{"formula": "BiRuTe", "sg": "P21/c", "xc": "r²SCAN", "Bi-site Vzz [×10²¹ V/m²]": 71.4, "EFG asymmetry (Bi)": 0.33, "size of the Bi NMR quadrupolar coupling CQ [MHz]": 729, "highest Bi NQR frequency [MHz]": 120, "Ru-site Vzz [×10²¹ V/m²]": -5.23, "EFG asymmetry (Ru)": 0.29}
{"formula": "Sc4RuCu2Al", "sg": "R-3m", "xc": "r²SCAN", "Ru-site Vzz [×10²¹ V/m²]": 2.34, "EFG asymmetry (Ru)": 0.00, "size of the Ru NMR quadrupolar coupling CQ [MHz]": 26.1, "highest Ru NQR frequency [MHz]": 7.82, "Cu-site Vzz [×10²¹ V/m²]": -0.60, "EFG asymmetry (Cu)": 0.00}
{"formula": "La5Ge2Bi2", "sg": "Cmce", "xc": "r²SCAN+rVV10", "Ge-site Vzz [×10²¹ V/m²]": 5.47, "EFG asymmetry (Ge)": 0.23, "size of the Ge NMR quadrupolar coupling CQ [MHz]": 25.9, "highest Ge NQR frequency [MHz]": 4.30, "Bi-site Vzz [×10²¹ V/m²]": 14.1, "EFG asymmetry (Bi)": 0.98}
{"formula": "GaRuV2", "sg": "Immm", "xc": "r²SCAN", "V-site Vzz [×10²¹ V/m²]": 1.40, "EFG asymmetry (V)": 0.84, "size of the V NMR quadrupolar coupling CQ [MHz]": 1.76, "highest V NQR frequency [MHz]": 0.349, "Ru-site Vzz [×10²¹ V/m²]": 8.04, "EFG asymmetry (Ru)": 0.18}
{"formula": "F6LiRh", "sg": "R-3", "xc": "r²SCAN", "Li-site Vzz [×10²¹ V/m²]": -0.049, "EFG asymmetry (Li)": 0.82, "size of the Li NMR quadrupolar coupling CQ [MHz]": 0.047, "highest Li NQR frequency [MHz]": 0.026, "Rh-site Vzz [×10²¹ V/m²]": 23.3, "EFG asymmetry (Rh)": 0.29}
{"formula": "InNb5", "sg": "Cmmm", "xc": "r²SCAN", "In-site Vzz [×10²¹ V/m²]": -5.53, "EFG asymmetry (In)": 0.80, "size of the In NMR quadrupolar coupling CQ [MHz]": 103, "highest In NQR frequency [MHz]": 16.3}
{"formula": "O8S2Ti", "sg": "C2/m", "xc": "r²SCAN+rVV10", "Ti-site Vzz [×10²¹ V/m²]": 5.72, "EFG asymmetry (Ti)": 0.75, "size of the Ti NMR quadrupolar coupling CQ [MHz]": 34.2, "highest Ti NQR frequency [MHz]": 6.89, "S-site Vzz [×10²¹ V/m²]": -5.12, "EFG asymmetry (S)": 0.16}
{"formula": "Ba3CaN6Re2", "sg": "P-3m1", "xc": "r²SCAN", "Ca-site Vzz [×10²¹ V/m²]": -2.58, "EFG asymmetry (Ca)": 0.00, "size of the Ca NMR quadrupolar coupling CQ [MHz]": 2.55, "highest Ca NQR frequency [MHz]": 0.546, "Re-site Vzz [×10²¹ V/m²]": 55.7, "EFG asymmetry (Re)": 0.00}